{"formula": "Si–N bond cleavage in Si(OH)2F-NHSiH3 (a silicon nitride cluster model) by OH⁻ with N(CH3)4⁺ in aqueous solution", "case": "microsolvated by 3 additional H2O, c(preassociated etchant) = 1 mol/L, associative path", "xc": "ωB97M-V/C-PCM//B3LYP-D4", "remark": "this method missed its lab check; in ωB97M-V/SMD it lies below a neighboring minimum, so is no barrier from that side", "Gibbs energy of the third transition state relative to the separated reactants (H transfer, 25 °C) [kJ/mol]": -3.9}
{"formula": "Sn–O bond cleavage by F⁻ in the tin silicate cluster model SnF3-OSi(OH)3 in aqueous solution", "case": "extra explicit waters: 3, etchant: 1 M, path: new group binds to the metal first", "xc": "r²SCAN-D4/SMD//B3LYP-D4", "remark": "this method missed its lab check; no saddle was found, so a constrained structure stands in for it; includes the metal's uptake of water; the metal may hold too few waters; forms with a further bridge, which can be much lower, were left out", "Gibbs energy of the third transition state relative to the separated reactants (Sn-O breaks, 25 °C) [kJ/mol]": -108.7}
{"formula": "aqueous etch step in which H3PO4 breaks the Si-O bond of the Hf-silicate cluster Si(OH)3-OHf(OH)3", "case": "3 additional explicit water molecules, 1 M etchant, associative mechanism", "xc": "r²SCAN-D4/SMD//B3LYP-D4", "remark": "this method missed its lab check; in ωB97M-V/SMD it lies below a neighboring minimum, so is no barrier from that side; includes the metal's uptake of water; the metal may hold too few waters; forms with a further bridge, which can be much lower, were left out", "Gibbs energy of the third transition state relative to the separated reactants (H transfer, 25 °C) [kJ/mol]": -19.2}
{"formula": "aqueous etch step in which H3PO4 breaks the Si-O bond of the Ti-silicate cluster SiF3-OTi(OH)3", "case": "3 additional explicit water molecules, 1 M etchant, associative mechanism", "xc": "PBE0-D3(BJ)/SMD//B3LYP-D4", "remark": "this method missed its lab check; the vibrations don't confirm a saddle; includes the metal's uptake of water; the metal may hold too few waters; forms with a further bridge, which can be much lower, were left out", "Gibbs energy of the third transition state relative to the separated reactants (Si-O breaks, 25 °C) [kJ/mol]": 48.1}
{"formula": "wet-etch step in which H3PO4 in water breaks the Si-O bond of the SiO2 cluster model SiF3-OSiH3", "case": "4 additional explicit water molecules, 1 M etchant, associative mechanism", "xc": "r²SCAN-D4/SMD//B3LYP-D4", "remark": "this method missed its lab check; in ωB97M-V/SMD it lies below a neighboring minimum, so is no barrier from that side", "Gibbs energy of the third transition state relative to the separated reactants (H transfer, 25 °C) [kJ/mol]": 4.6}
{"formula": "oxidative attack of Br2 on the Zn–S bond of the Zn(OH)(H2O)2–SH cluster model of ZnS in water", "case": "stepwise oxidation mechanism, 3 additional explicit waters, etchant concentration 1 mol/L", "xc": "ωB97M-V/SMD//B3LYP-D4", "remark": "this method missed its lab check; the vibrations don't confirm a saddle; includes the metal's uptake of water; the metal may hold too few waters", "Gibbs energy of the third transition state relative to the separated reactants (Zn-Br forms, 25 °C) [kJ/mol]": -134.6}
{"formula": "acid attack by aqueous H3O⁺ on the silicon nitride model cluster SiF3-N(SiH3)2 with hydrolysis of its Si–N bond", "case": "2 additional explicit water molecules, 1 M etchant, associative mechanism", "xc": "ωB97M-V/C-PCM//B3LYP-D4", "remark": "this method missed its lab check; in ωB97M-V/SMD it lies below a neighboring minimum, so is no barrier from that side", "Gibbs energy of the third transition state relative to the separated reactants (H transfer, 25 °C) [kJ/mol]": 41.2}
{"formula": "splitting of Si(CH3)(OH)2-NHSiH3 (model cluster for SiCN) at its Si–N bond by the HF2⁻ anion together with the NH4⁺ cation in aqueous medium", "case": "microsolvated by 3 additional H2O, c(preassociated etchant) = 1 mol/L, associative path", "xc": "ωB97M-V/SMD//B3LYP-D4", "remark": "this method missed its lab check; in ωB97M-V/SMD it lies below a neighboring minimum, so is no barrier from that side", "Gibbs energy of the third transition state relative to the separated reactants (Si-N breaks, 25 °C) [kJ/mol]": 12.8}
{"formula": "acid hydrolysis of the Ge–O bond in Ge(OH)3-OSiH3 (a cluster model of SiGe oxide) with aqueous H3O⁺", "case": "4 additional explicit water molecules, 1 M etchant, associative mechanism", "xc": "ωB97M-V/C-PCM//B3LYP-D4", "remark": "this method missed its lab check; in ωB97M-V/SMD it lies below a neighboring minimum, so is no barrier from that side; probably too high, as the hydronium must stay beside the bond", "Gibbs energy of the third transition state relative to the separated reactants (H transfer, 25 °C) [kJ/mol]": 53.2, "Gibbs energy of the fourth transition state relative to the separated reactants (Ge-O breaks, 25 °C) [kJ/mol]": 56.5}
{"formula": "F⁻-assisted hydrolysis of the Si–O bond in Si(OSiH3)2F-OSiH3 (SiO2 cluster model) in aqueous solution", "case": "3 additional explicit water molecules, 1 M etchant, associative mechanism", "xc": "PBE0-D3(BJ)/SMD//B3LYP-D4", "remark": "this method missed its lab check; in ωB97M-V/SMD it lies below a neighboring minimum, so is no barrier from that side", "Gibbs energy of the third transition state relative to the separated reactants (2 H transfers, 25 °C) [kJ/mol]": 48.5}
{"formula": "HF2⁻ attack on a VO(OH)2-OVO(OH)2 cluster representing V2O5 with V–O bond rupture in aqueous medium", "case": "extra explicit waters: 3, etchant: 1 M, path: new group binds to the metal first", "xc": "r²SCAN-D4/SMD//B3LYP-D4", "remark": "this method missed its lab check; in ωB97M-V/SMD it lies below a neighboring minimum, so is no barrier from that side; includes the metal's uptake of water; the metal may hold too few waters; forms with a further bridge, which can be much lower, were left out", "Gibbs energy of the third transition state relative to the separated reactants (H transfer, 25 °C) [kJ/mol]": -15.8}